Computed values

chalcopyrite CdSiAs2, temperature: 300, grain: 50 by r2SCAN+rVV10 -> share of the lattice thermal conductivity in r2SCAN with dispersion forces at 300 K that is left in grains of 50 nm 33 %